We ran r²SCAN on an interstitial phosphorus atom (P$_{i}$) in Al$_2$Ta$_3$C [P4$_1$32] and found that its partial atomic volume of a single added P atom is 15.5 Å^3 and its change in total cell magnetisation on addition of one phosphorus atom is 0.00 Bohr magnetons.